Computed values

[PBEsol ΔSCF on r²SCAN+rVV10 geometries] (-111)-oriented monoclinic HfO2 after surface hydroxylation (2.3 × 10¹⁴ terminal and 2.3 × 10¹⁴ bridging OH groups/cm²), I atom (in HfI2; bonded to Hf, and to Hf of the surface; accepting an H bond from O) of the adsorbed product of the step O-H* + O-HfI3* → (O)2HfI2* + HI (earlier: HfI4 binds at O-H and loses I as HI), coverage 0.76 × 10¹⁴ cm⁻² (remark: not checked against measurements; the product may have lower forms): I 3d5/2 binding energy minus that of I bonded to Hf in gaseous HfI4 = -2.20 eV